DFT results

| Compound | Space group | Case | Method | Workfunction [eV] |
|---|---|---|---|---|
| Cr2Si | I4/mcm | (101) surface | DFT-r2SCAN | 4.13 |